DFT results

AM05 gives a neutral As vacancy in Rb2GeAs2 in Ibam (30-atom cell) (remark: doubtful) a calculated largest energy gap near the Fermi level of 0.434 eV. DSH gives a neutral O interstitial in Al2Ti2GeO9 in C2/m (56-atom cell) a calculated largest energy gap near the Fermi level of 5.383 eV and a calculated energy of the lowest unoccupied state relative to the highest occupied state of 5.383 eV. HISS+SOC gives Si_S (site 1 of 8) in AsS2 in P21 (1 in 16) a calculated largest energy gap near the Fermi level of 1.711 eV and a calculated energy of the lowest unoccupied state relative to the highest occupied state of 1.711 eV. DD-PBE0 gives K2NiF4-type Ca2SiO4 in I4/mmm a calculated largest energy gap near the Fermi level of 6.992 eV and a calculated energy of the lowest unoccupied state relative to the highest occupied state of 6.992 eV.